Computed values

BiScSeTe2 (R3m) / PBE+D3(BJ) / volume 28.8 Å³ per atom
AlGaB2N4 (Pm, No. 6) / PET-OMat-S (machine-learned potential) / energy of formation -0.72 eV per atom
In4TeSe2S (R3m), -1.5% biaxial strain in the (0001) plane / PBE+D3(BJ) / mean electron mass 0.08 electron masses
GaInPAs (R3m, No. 160) / SCAN (remark: doubtful: it includes the strain energy of another functional's geometry) / energy of formation -0.37 eV per atom
Al6P5As (R3, No. 146), lattice parameters set to Ga6P5As values / DFT-PBE / computed smallest direct gap 2.243 eV
AuSbSSe (R3m, No. 160), 1 GPa / PBE+D3 / mean electron mass 0.24 electron masses
Ta2LiKO6 (R3, No. 146) / DFT-PBEsol / volume 12.3 Å³ per atom
Al8Cu4Y (I4/mmm, No. 139), (001) biaxial strain, ε = +1.5% / PET-OMAD-S (machine-learned potential) / volume 15.2 Å³ per atom
Ga4Au2Fe6Dy (Immm, No. 71) / DFT-PBE / lattice constant a 5.108 Å / lattice constant b 8.544 Å / lattice constant c 8.857 Å
PbGeSi2O8 (Pm, No. 6) / DFT-PBEsol / computed smallest direct gap 0.715 eV
In2Sb4Te9, sheet / DFT-PBEsol (remark: doubtful: the gap is so narrow that the bands may be crossed or inverted) / computed band gap 0.13 eV
Ga2TeS (Fmmm, No. 69) / DFT (LDA) (remark: doubtful: it includes the strain energy of another functional's geometry) / energy of formation -0.33 eV per atom
Zr4SSe6Te (Pm, No. 6) / PBE+D3(BJ) / volume 24.7 Å³ per atom
Ba2FeTaO6 (P4/mmm) / DFT-PBE / largest spin moment on one atom 3.576 μB
Ti2ScKO6 (Fm-3m, No. 225) / DFT (LDA) (remark: without LO-TO splitting) / top optical phonon 923 cm⁻¹
TiNb2HfO8 (Cmm2, No. 35), (010) biaxial strain, ε = +3% / DFT (LDA) / computed band gap 0.00 eV
WS2, ultrathin sheet, under an in-plane biaxial strain of -1% / Stillinger-Weber (force field) / lowest optical phonon at the zone centre (negative if imaginary) 277.4 cm⁻¹
Pt3Co3Fe2 (P-4m2, No. 115) / DFT-PBE / density of states within about 0.2 eV of the Fermi level 0.821 states/eV per atom / spin polarisation near the Fermi level -47.03 % / largest spin moment on one atom 2.945 μB
A15 SnTa3 / DFT-PBE / density of states within about 0.2 eV of the Fermi level 1.132 states/eV per atom
Pb4GeCSn2 (Pm, No. 6) / DFT-PBE / volume 28.2 Å³ per atom
RuCr2BC (Pnnm, No. 58) / DFT-PBE / energy of formation -0.04 eV per atom
L10 PdCo / WC / net moment 1.12 μB per atom [measured: PdCo (phase not stated): saturation moment per atom = 1.16 μB]
Zr2PbBaO6 (I4mm, No. 107) / DFT-PBEsol / lattice constant a 5.891 Å / lattice constant c 8.422 Å / density 7.078 g/cm³ / mean distance to the nearest neighbour 2.184 Å / shortest distance from Ba to its first shell of neighbours 2.863 Å / longest distance from Ba to its first shell of neighbours 3.075 Å
HfSi (P63/mmc, No. 194) / DFT-PBE / density of states within about 0.4 eV of the Fermi level 0.228 states/eV per atom / energy relative to the Pnma structure 664.0 meV/atom